r²SCAN predicts that Pd3S2Sn2 (I2_13) has a density of 7.41 g/cm³.
r2SCAN+U gives tetragonal strontium iron molybdate (I4/m) a density of 5.68 g/cm³. In the lab, it shows a density of 5714 kg/m³ (tetragonal double perovskite).
r²SCAN predicts that Co3Mn (Pmmn) has a density of 8.27 g/cm³.
r²SCAN gives P3SiZr2 (P-4m2) a density of 4.97 g/cm³.